Computed values

niobium trialuminide [I4/mmm], D022 lattice held at a constant hydrostatic tension of 2 GPa and strained in tension along [001], other stresses relaxed, stress and strain counted from the hydrostatically loaded state; r²SCAN (remark: past the first instability in r2SCAN); interatomic distance of the most elongated Nb-Al neighbor pair at 17.5% strain in tension: 3.168 Å; interatomic distance of the most elongated Nb-Al neighbor pair at 20% strain in tension: 3.210 Å; interatomic distance of the most elongated Nb-Al neighbor pair at 22.5% strain in tension: 3.252 Å; interatomic distance of the most elongated Nb-Al neighbor pair at 25% strain in tension: 3.295 Å; interatomic distance of the most elongated Nb-Al neighbor pair at 27.5% strain in tension: 3.338 Å; interatomic distance of the most elongated Nb-Al neighbor pair at 30% strain in tension: 3.382 Å